DFT results

At the PET-MAD-S 1.6 (machine-learned potential) level, monoclinic W2MoSi6(100) surface [C2/m] (17.8 Å thin film) shows a surface energy of 2.49 J/m².
At the PET-MAD-S 1.6 (machine-learned potential) level, trigonal InGaN2(11-20) surface [P3m1] (6.6 Å thin film) shows a surface energy of 1.41 J/m².
According to MACE-MPA-0 (machine-learned potential), the (100) surface of In2AlSb3 [I-4m2] (9.1 Å film) has a surface energy of 0.42 J/m².
At the PBE level, orthorhombic In2GaAs2Sb(100) surface [Imm2] (8.8 Å thin film) shows a surface energy of 0.44 J/m².
According to BLYP, the (010) surface of NiSi [Pmmn] (8.1 Å film) has a surface energy of 1.01 J/m².
At the r2SCAN level, the (110) surface of CoPtNi [I4mm] (5.6 Å film) (remark: doubtful: it includes the strain energy of another functional's geometry) shows a surface energy of 2.25 J/m².
According to rigid-ion Morse (force field), monoclinic MgSiO3(100) surface [C2/m] (15.5 Å thin film) has a surface energy of 1.23 J/m².
At the WC level, rhombohedral InCu3O2(0001) surface [R-3m] (9.8 Å thin film) shows a surface energy of 0.27 J/m².
At the PBE level, beta-NiAs2(100) surface (11.8 Å thin film) (remark: doubtful: it includes the strain energy of another functional's geometry) shows a surface energy of 1.17 J/m².
According to PBE+D3(BJ), monoclinic InAlO3(100) surface [C2/m] (12.6 Å thin film) (remark: doubtful: it includes the strain energy of another functional's geometry) has a surface energy of 0.67 J/m².
At the r2SCAN+rVV10 level, a (110) slab of orthorhombic tridymite (SiO2) [C222_1] (4.4 Å thin film) (remark: doubtful: it includes the strain energy of another functional's geometry) shows a surface energy of 0.71 J/m². In the lab, SiO2 (phase not stated) shows a mean surface energy of 0.307 J/m² (silica).
According to PET-MAD-S 1.6 (machine-learned potential), TiSi2-type TiGe2(100) surface (3.8 Å thin film) has a surface energy of 1.43 J/m².
According to PET-OMAD-S (machine-learned potential), a (110) slab of β-brass (CuZn) [Pm-3m] (18.8 Å thin film) has a surface energy of 1.34 J/m².
At the SevenNet-0 (machine-learned potential) level, the (010) surface of diaspore (HAlO2) [Pnma] (4.3 Å film) shows a surface energy of 1.47 J/m². As measured, HAlO2 (boehmite, Cmcm) has a mean surface energy of 0.5 J/m².
According to r2SCAN, delta-Ni2Si(100) surface (10.0 Å thin film) (remark: doubtful: it includes the strain energy of another functional's geometry) has a surface energy of 1.95 J/m².
According to rVV10, the (0001) surface of NbMo2 [P-3m1] (5.6 Å film) (remark: doubtful: it includes the strain energy of another functional's geometry) has a surface energy of 3.36 J/m².
At the PET-MAD-S 1.6 (machine-learned potential) level, the (110) surface of TiCu [P4/mmm] (9.3 Å film) shows a surface energy of 1.93 J/m².
At the PBE level, the (010) surface of HfZrO4 [P21/m] (7.2 Å film) shows a surface energy of 0.90 J/m².
At the PET-MAD-S 1.6 (machine-learned potential) level, the (10-10) surface of wurtzite InAs [P63mc] (11.3 Å film) shows a surface energy of 0.50 J/m². In experiments on InAs (F-43m), the surface energy is 0.43 J/m² (single crystal, (110) face, indentation).
According to LDA, the (100) surface of Si3CGe2 [I-4m2] (7.2 Å film) has a surface energy of 1.10 J/m².
At the revPBE level, orthorhombic Pd2Au(001) surface [Cmcm] (7.9 Å thin film) (remark: doubtful: it includes the strain energy of another functional's geometry) shows a surface energy of 1.21 J/m².
At the LDA level, SC16 AlAs(001) surface (7.0 Å thin film) (remark: doubtful: it includes the strain energy of another functional's geometry) shows a surface energy of 0.56 J/m².
According to Stillinger-Weber (force field), tetragonal ZnS(001) surface [P4_2/mnm] (15.2 Å thin film) has a surface energy of 1.08 J/m².
At the r2SCAN level, rutile GeO2(101) surface [P4_2/mnm] (9.7 Å thin film) (remark: doubtful: it includes the strain energy of another functional's geometry) shows a surface energy of 1.87 J/m².